Simulation summary

## TaN (space group P-6m2), dissolved Fe, rich limits set by the pure elements or spontaneous vacancies, ignoring other compounds
DFT-r2SCAN results
remark: this method missed its lab check
equilibrium activation energy for diffusion by the Ta vacancy mechanism, relative to its most stable site (Ta-rich limit): 6.34 eV
equilibrium activation energy for diffusion by the Ta vacancy mechanism, relative to its most stable site (N-rich limit): 3.69 eV

## TaSi2 (space group P6222), Fe dissolved, element-rich limits at μi = μi(pure element) or where a vacancy formation energy reaches zero, other compounds neglected
PBEsol on r²SCAN geometries results
remark: the same calculation in r2SCAN missed its lab check; this route is in doubt
equilibrium activation energy for diffusion by the Ta vacancy mechanism, relative to its most stable site (Ta-rich limit): 9.62 eV
equilibrium activation energy for diffusion by the Ta vacancy mechanism, relative to its most stable site (Si-rich limit): 6.76 eV